Dissolved Pt in ZrSi2 (Cmcm) (rich limits set by the pure elements or spontaneous vacancies, ignoring other compounds) was studied in optB86b-vdW on r²SCAN geometries (remark: the same calculation in r2SCAN missed its lab check), where its equilibrium activation energy of diffusion by Si vacancies, from its most stable site (Zr-rich) equals 1.98 eV and its equilibrium activation energy of diffusion by Si vacancies, from its most stable site (Si-rich) equals 2.98 eV.
Sb impurity in titanium disilicide (TiSi2) (Cmcm, no. 63) (rich limits set by the pure elements or spontaneous vacancies, ignoring other compounds) was studied in RPBE on r²SCAN geometries (remark: the same calculation in r2SCAN missed its lab check), where its equilibrium activation energy of diffusion by Si vacancies, from its most stable site (Ti-rich) equals 0.39 eV and its equilibrium activation energy of diffusion by Si vacancies, from its most stable site (Si-rich) equals 1.07 eV.